Computed values

Formula, System, Theory, Total spin population on the N atoms [electrons], Total spin population on the O atoms [electrons], Total spin population on the Si atoms [electrons], Total spin population on the V atoms [electrons]
sinoite (disilicon dinitride oxide), "vanadium dopant on a Si site, spin-1 center in the -1 charge state, symmetry close to C1", PBEsol on HSE06 geometries, 0.13, 0.03, 0.08, 1.75